LDA run on Al3BN4 (Cm) (remark: doubtful: the cell and its end members may not have kept one structure) finished: enthalpy of mixing ΔH_mix from the P63mc end members AlN and BN = 233.9 meV atom⁻¹